DFT results

Mg11CdSb6N18(111) slab [P1] by DFT-r2SCAN (remark: may be polar) → surface energy γ 1.62 J/m^2
Mg8Zn3GaSe12(311) slab [Cm] by DFT-r2SCAN → surface energy γ 0.45 J/m^2